Calculated properties

According to LAK on r2SCAN geometries, an O atom (bonded to 2 In and 1 Ga at 1.84 to 2.22 Å) in InGaZnO₄ (amorphous, quench rate = 270 K/ps) (sample 6, generated by quenching, no defect introduced) (remark: such values missed their lab check; a learned potential made the glass) has a ¹⁷O QCC (C_Q) of 5.64 MHz.

At the DFT (r2SCAN) level, an O atom (bonded to 1 In and 3 Zn at 1.92 to 2.20 Å) in amorphous In-Ga-Zn oxide (In:Ga:Zn = 1:3:2) (defect-free, quenched sample 1) (remark: such values missed their lab check; a learned potential made the glass) shows a ¹⁷O QCC (C_Q) of 2.19 MHz and a η_Q of 0.58.

At the DFT (r2SCAN) level, an O atom (bonded to 3 In and 1 Zn; 2.82 Å from the defect) at an O vacancy holding two H (charge 0; as two H on metals; the missing O was bonded to 3 In; nearest metals In at 2.0 Å, In at 2.2 Å, In at 2.5 Å, Zn at 2.6 Å and In at 3.6 Å) in In-Ga-Zn oxide (amorphous, 3:1:1 metal atomic ratio) (remark: such values missed their lab check; a learned potential made the glass) shows a ¹⁷O QCC (C_Q) of 2.41 MHz and a η_Q of 0.25.

According to LAK on r2SCAN geometries, an O atom (bonded to 3 In; 2.95 Å from the defect) at an O vacancy holding one H (charge +1; as H on metal; the missing O was bonded to 4 In; nearest metals In at 1.8 Å, In at 2.6 Å, In at 2.6 Å, In at 3.6 Å and In at 3.6 Å) in amorphous In2O3 (remark: such values missed their lab check; a learned potential made the glass; includes a lasting rearrangement of the glass) has a ¹⁷O QCC (C_Q) of 4.95 MHz.

At the DFT (r2SCAN) level, an O atom (bonded to 1 In and 2 Ga; 3.11 Å from the defect) at an O vacancy holding one H (charge -1; as H on metal; the missing O was bonded to 1 In and 3 Ga; nearest metals In at 2.0 Å, Ga at 2.1 Å, Ga at 2.2 Å, Ga at 2.4 Å and Ga at 3.2 Å) in non-crystalline In-Ga oxide of metal composition In:Ga = 1:2 (remark: such values missed their lab check; a learned potential made the glass; metals trap two of the electrons, and in HSE06 such forms are almost never as stable as charge +1) shows a ¹⁷O QCC (C_Q) of 4.57 MHz and a η_Q of 0.31.

According to HSE06 on r2SCAN geometries, an O atom (bonded to 3 In; 2.65 Å from the defect) at interstitial H (charge -1; as a hydroxyl; nearest metals Ga at 2.3 Å, Zn at 2.5 Å, In at 2.7 Å, In at 2.8 Å and Zn at 2.8 Å) in amorphous In-Ga-Zn oxide (In:Ga:Zn = 2:1:1) (remark: such values missed their lab check; a learned potential made the glass; it may ionize in a larger cell; metals trap two of the electrons, and in HSE06 such forms are almost never as stable as charge +1; includes a lasting rearrangement of the glass) has a ¹⁷O QCC (C_Q) of 4.86 MHz.

At the DFT (r2SCAN) level, an O atom (neighbours In at 2.07 Å (which has 5 O), Zn at 2.12 Å (4 O), In at 2.21 Å (6 O), In at 2.55 Å (5 O); 2.93 Å from the defect) at an O vacancy (charge +2; the missing O was bonded to 3 In; nearest metals In at 1.9 Å, In at 2.1 Å, In at 2.6 Å, Zn at 2.9 Å and Zn at 3.3 Å) in amorphous In-Zn oxide (In:Zn = 1:1) (remark: such values missed their lab check; a learned potential made the glass) shows a ¹⁷O QCC (C_Q) of -2.57 MHz and a η_Q of 0.69.

At the LAK on r2SCAN geometries level, an O atom (bonded to 2 In and 2 Zn at 1.95 to 2.42 Å) in In-Ga-Zn oxide (amorphous, 5:1:6 metal atomic ratio) (sample 3, generated by quenching, no defect introduced) (remark: such values missed their lab check; a learned potential made the glass) shows a ¹⁷O QCC (C_Q) of 2.50 MHz.